Simulation summary

1. reaction Mo(CH2CHCH2)Cp(CO)2* → Mo(CH2CHCH)Cp(CO)2* + H* on Mo(110) precovered with 2.9 CH2CHCH2 per nm², A = 1.75 nm²: harmonic transition-state theory on RPBE//rev-vdW-DF2 (remark: the layer rearranges into a higher form than its reference, and a lower one may exist; an adsorbed state may be short-lived; the search may have missed a lower arrangement of the layer; only an estimate, as no saddle converged; may be too fast, as any rise to the separated fragments isn't counted; the reactant is unbound in this method, so this means little) log10 of the forward rate constant in s⁻¹ (200 °C) 10.8, log10 of the forward rate constant in s⁻¹ (300 °C) 11.2, log10 of the forward rate constant in s⁻¹ (400 °C) 11.5
2. Si3≡Si• dangling bond near the Si$_{2}$N$_{2}$O/Si(001) interface, 1.0 Å into the Si from interface 2, total charge 0, reaction: Si• + HF → Si-F + H: HISS (remark: one path at one site in one model; the released atom ends up bonded, not free; an end point may not be fully relaxed; not checked against measurements) reaction energy (final less initial state) -0.56 eV
3. BN (F-43m), Ru on B's site, in the growth that favours it most, with chemical potentials relative to the elements of 0 eV for Ru and -1.6 eV for B: r2SCAN with HSE06 band edges (remark: not converged with the cell's size; an unsure finite-size correction; not checked against measurements) formation energy with Fermi level at valence band top (charge +2) 5.92 eV
4. the gas-phase dissociative electron attachment e⁻ + InCl2(OEt) → InCl(OEt)⁻ + Cl: r2SCAN-D4//ωB97X-D3(BJ) (remark: not checked against measurements) thermochemical threshold energy at 0 K 0.78 eV
5. alpha-quartz germania (P3$_{1}$21, #152), substitutional boron on the germanium site, charge 0, spin 1/2, about C1 symmetry, nucleus: O with 2 Ge at 1.74 to 1.75 Å, 2.89 Å from the atom with the most spin: HSE06 net p spin on the atom (in its PAW sphere) 0.009 electrons
6. clean RuAl(110), surface Ru atom (bonded to 6 Al and 4 Ru, and to O and C of the adsorbate; 0.1 Å above the adsorbate-free surface's top heavy atom) beside reacted Co(CO)3(NO) (split into C2CoNO3 (on Al and Ru) and CO (on Ru)), coverage = 1.00/nm2: PBEsol ΔSCF on r2SCAN+rVV10 geometries (remark: its lab check passed, but had no case like this; its calibration, in a metal, may not carry over; other products may be lower) core-level Ru 3d5/2 binding energy (from the Fermi level, calibrated to one measured line) 278.79 eV
7. hydrogen interstitial close to the amorphous ZrO$_{2}$/amorphous SiO$_{2}$ interface, d = 0.8 Å from interface 1 into a-SiO$_{2}$, bonding: 1 O (q = +1), 1 Zr (q = -1): TASK (remark: one site in one model; includes a wider rearrangement of the stack; not converged with the cell's size; its depth differs with its charge; the same calculation in HSE06 missed its lab check) transition level above valence band of amorphous ZrO2 (+1/-1) 3.19 eV
8. 4H-SiC (P63mc), Ge on Si's site next to a vacancy of C, 4H polytype, charge +1, spin 1/2, on the hexagonal site of Si and the quasi-cubic site of C, about Cs symmetry, nucleus: Ge with 3 C at 1.95 to 2.01 Å, part of the defect, 3.12 Å from the atom with the most spin: PBEsol on HSE06 geometries quadrupole coupling eQVzz/h of ⁷³Ge -39.9 MHz, net spin on the atom (in its Voronoi cell) 0.136 electrons
9. ruthenium in place of an titanium atom in amorphous Ti$_{47}$N$_{33}$O$_{20}$, mean value over the sites sampled: PBEsol on r2SCAN geometries (remark: not checked against measurements; a learned potential made the glass; sites were chosen for an easy hop of the host's atom) binding energy to a neighbouring Ti vacancy (positive if they attract) -0.35 eV, barrier to hop into a neighbouring Ti vacancy 1.16 eV, activation energy of the vacancy hop relative to Ti's own (barrier difference less binding) 0.46 eV
10. gaseous RhFCl2⁺, quartet, cation of: dichlorofluororhodium: PBE0-D3(BJ)//ωB97X-D3(BJ) (remark: a ground state's spin is unsure) electronic energy of the doublet relative to the quartet 0.31 eV
11. thiophene adsorbed on hydroxylated α-Al2O3(0001), with 15.3 bridging OH per nm², adsorbed without dissociation, 0.73/nm²: HSE06-D3//r2SCAN+rVV10 (remark: not checked against measurements) adsorption energy (negative if bound) -0.58 eV
12. hydroxylated α-cristobalite SiO$_{2}$(101) (single silanols, 4.9 OH/nm²), N atom (in C4H13MoN2; bonded to 2 C and Mo; N-C 1.46 Å, N-Mo 1.90 Å) of the adsorbed product of the step O-Mo(NMe2)3* → O-MoH(NMe2)2* + MeN=CH2 (earlier: Mo(NMe2)4 binds at O-H and loses NMe2 as HNMe2), coverage = 0.61/nm2: r2SCAN on r2SCAN+rVV10 geometries (remark: not fully relaxed in its magnetic state; the product may have lower forms) Bader charge of N (ground state) -1.09 e, Bader charge of N (with the core hole, counting its charge) -1.12 e, adsorbate's gain of Bader electrons with the core hole (which overstates the charge transfer) 0.18
13. anatase-phase TiO$_{2}$ with 2 Ga substituted for Ti and 2 H inserted interstitially in a cell of 8 formula units, most favorable arrangement found, P21 symmetry, no external stress, a ≤ b in the ideal anatase frame: PBEsol on r2SCAN+rVV10 geometries (remark: not checked against measurements) mean Born effective charge of O along a -2.96 e, mean Born effective charge of O along b -2.96 e, mean Born effective charge of O along c -2.37 e, mean Born effective charge of H along a 0.86 e, mean Born effective charge of H along b 0.86 e, mean Born effective charge of H along c 0.39 e
14. Rh(111) (clean surface), N atom (bonded to 2 C and Zr, and to Rh of the surface; one of 3 alike) of intact adsorbed Zr(NMe2)4, coverage = 1.01/nm2: PBEsol ΔSCF on r2SCAN+rVV10 geometries (remark: not checked against measurements) core-level N 1s binding-energy shift (relative to N bonded to 2 C and Zr in gaseous Zr(NMe2)4, after adding the adsorbate-free surface's work function) 0.90 eV
15. Hf$_{0.5}$Zr$_{0.5}$O$_{2}$:La (Pca2₁, 6.25% cation-site substitution, 1.56% of O sites vacant for charge balance), (001)-oriented film at -1% epitaxial strain, biaxial, one Hf$_{15}$Zr$_{15}$La$_{2}$O$_{63}$ special quasirandom structure, uniform switching through the Pbcm phase, oxygen ions passing through the cation planes: PBEsol (remark: the same calculation in r2SCAN+rVV10 missed its lab check; real films switch at far lower fields) intrinsic coercive field from the path's steepest slope (forward) 16.9 MV/cm, intrinsic coercive field from the path's steepest slope (backward) 16.5 MV/cm
16. a-GaZnO (Ga:Zn = 1:2), Zn atom (bonded to 4 O; 3.97 Å from the defect) (the lower in shift of 2 such) at an O vacancy holding one H (charge -1; as H on metal; the missing O was bonded to 2 Ga and 1 Zn; nearest metals Ga at 1.6 Å, Ga at 1.7 Å, Zn at 2.1 Å, Zn at 2.6 Å and Zn at 3.5 Å): r2SCAN (remark: not checked against measurements; a learned potential made the glass; metals trap two of the electrons, and in HSE06 such forms are almost never as stable as charge +1; without the cell's charged background, about 0.2 eV higher per unit of positive charge; with the core hole its sign may differ) initial-state Zn 1s binding-energy shift (relative to its element's mean in the defect-free film) -0.21 eV, initial-state Zn 1s binding-energy shift (relative to the same atom without the defect) -0.03 eV